Simulation summary

Within r2SCAN+rVV10, an unsupported 8-cation-layer ZrO2 (112) slab cleaved from the tetragonal P42/nmc phase (indexed using lattice constants 3.6 × 3.6 × 5.2 Å, double-sided O adsorption as peroxo species, +3 O per face per lateral cell of 37 Å²) (remark: not checked against measurements) is found to have a surface relaxation of the metal-layer spacing d_1,2 compared with the bulk crystal (first layer outermost, mean of both surfaces) of -2.9 %, a surface relaxation of the metal-layer spacing d_2,3 compared with the bulk crystal (first layer outermost, mean of both surfaces) of 0.3 %, a surface relaxation of the metal-layer spacing d_3,4 compared with the bulk crystal (first layer outermost, mean of both surfaces) of 3.2 % and a surface relaxation of the metal-layer spacing d_4,5 compared with the bulk crystal (first layer outermost, mean of both surfaces) of -3.5 %. a free-standing (011) slab of polar orthorhombic (Pca21) Hf0.5Zr0.5O2 with 8 cation layers (polar axis c, Hf and Zr in alternate planes, at +3% biaxial strain, bare, faces named by its polarization as cut) was studied in r2SCAN+rVV10 (remark: this method missed its lab check; the film left that phase as it relaxed, and what it became depends on the search), where its bulk-referenced out-of-plane strain between cation planes 1 and 2 (labeled from the face with positive bound polarization charge) equals -40.4 %, its bulk-referenced out-of-plane strain between cation planes 2 and 3 (labeled from the face with positive bound polarization charge) equals 43.7 %, its bulk-referenced out-of-plane strain between cation planes 3 and 4 (labeled from the face with positive bound polarization charge) equals -32.8 %, its bulk-referenced out-of-plane strain between cation planes 4 and 5 (labeled from the face with positive bound polarization charge) equals 39.0 %, its bulk-referenced out-of-plane strain between cation planes 5 and 6 (labeled from the face with positive bound polarization charge) equals -32.8 % and its bulk-referenced out-of-plane strain between cation planes 6 and 7 (labeled from the face with positive bound polarization charge) equals 43.8 %. a freestanding (100)-oriented antipolar Pbca HfO2 thin film with a thickness of 6 cation layers (indexed with a = 10.0 Å, b = 5.2 Å, c = 5.0 Å, coverage of 2 HCl per 26 Å² on each surface) was studied in r2SCAN+rVV10 (remark: not checked against measurements), where its surface relaxation of the metal-layer spacing d_1,2 compared with the bulk crystal (first layer outermost, mean of both surfaces) equals -0.6 %, its surface relaxation of the metal-layer spacing d_2,3 compared with the bulk crystal (first layer outermost, mean of both surfaces) equals -0.1 % and its surface relaxation of the metal-layer spacing d_3,4 compared with the bulk crystal (first layer outermost, mean of both surfaces) equals 0.0 %.